DFT results

Crystal & Symmetry & Case & Method & Remark & Energy of substitution [eV] \\
\hline
Ti5Se4 & I4/m & W substituting for Ti (7-fold site), 1 in 15 & r2SCAN+SOC & doubtful: it includes the strain energy of another functional's geometry & 2.10 \\
monoclinic HfPt$_2$NiSi$_4$ & Pm & Ag incorporated on the Pt sublattice (9-fold site), 1 in 8 & r²SCAN & - & 1.99 \\